formula  symmetry  case  functional  result
Pt3Cu  -  thin (110)-oriented layer, about 10 Å thick ({100} on the underlying cubic axes), with Ti for the outermost Pt  PBEsol+DMFT  long-time d-shell moment in the paramagnet (maximum over sites) 0.664 μB; maximum instantaneous local moment of a d shell 1.705 μB; quasiparticle mass enhancement 1/Z 1.402
ZrIrPdAl  F-43m, No. 216  -  PBEsol+DMFT  long-time d-shell moment in the paramagnet (maximum over sites) 0.016 μB; maximum instantaneous local moment of a d shell 0.768 μB; quasiparticle mass enhancement 1/Z 1.010
RuCoAl  F-43m, No. 216  neutral Al-on-Co antisite (Al_Co), 24-atom cell  PBEsol+DMFT  long-time d-shell moment in the paramagnet (maximum over sites) 1.317 μB; maximum instantaneous local moment of a d shell 1.818 μB
BaNiSnGe2  Fmm2  -  PBEsol+DMFT  long-time d-shell moment in the paramagnet (maximum over sites) 0.046 μB; maximum instantaneous local moment of a d shell 0.973 μB; quasiparticle mass enhancement 1/Z 1.117
Fe2Pt2PdNi  Cm, No. 8  (010) facet, 5.7 Å film  PBEsol+DMFT  long-time d-shell moment in the paramagnet (maximum over sites) 2.969 μB; maximum instantaneous local moment of a d shell 3.078 μB
L21 MnCo2Ge  -  Sn substituting for Co (Sn_Co), 1 in 16  PBEsol+DMFT  long-time d-shell moment in the paramagnet (maximum over sites) 3.460 μB; maximum instantaneous local moment of a d shell 3.628 μB
RuCrP2  Pmc21, No. 26  -  PBEsol+DMFT  long-time d-shell moment in the paramagnet (maximum over sites) 0.710 μB; maximum instantaneous local moment of a d shell 2.028 μB; quasiparticle mass enhancement 1/Z 1.663
γ-Nb4N3  I4/mmm  Co substituting for Nb (4-fold site), 25% Co  PBEsol+DMFT  long-time d-shell moment in the paramagnet (maximum over sites) 0.404 μB; maximum instantaneous local moment of a d shell 1.621 μB
Sc5MoN6  C2/m  (010) surface, 4.7 Å film  PBEsol+DMFT  long-time d-shell moment in the paramagnet (maximum over sites) 0.397 μB; maximum instantaneous local moment of a d shell 1.715 μB; quasiparticle mass enhancement 1/Z 1.203
La2NiS  Cmcm  (001) surface, 4.1 Å film  PBEsol+DMFT  long-time d-shell moment in the paramagnet (maximum over sites) 0.045 μB; maximum instantaneous local moment of a d shell 1.024 μB; quasiparticle mass enhancement 1/Z 1.092
layered perovskite Sr2RuO4  I4/mmm  Sb substituting for Ru, 1 in 5  PBEsol+DMFT  long-time d-shell moment in the paramagnet (maximum over sites) 0.842 μB; maximum instantaneous local moment of a d shell 1.661 μB
HfPd2P2  P-3m1, No. 164  -  PBEsol+DMFT  long-time d-shell moment in the paramagnet (maximum over sites) 0.042 μB; maximum instantaneous local moment of a d shell 0.802 μB; quasiparticle mass enhancement 1/Z 1.027